HSE predicts that a sodium-on-indium substitution (NaIn) in zinc-blende InP (space group F-43m) (charge -1, spin 1/2, about C3v symmetry, nucleus: Na with 4 P at 2.66 to 2.79 Å, part of the defect, 2.79 Å from the atom with the most spin) (remark: the isotropic part lacks core polarization) has a principal ²³Na hyperfine value (smallest in size) of -5.06 MHz, a principal ²³Na hyperfine value (middle in size) of -5.06 MHz and a principal ²³Na hyperfine value (largest in size) of 15.6 MHz.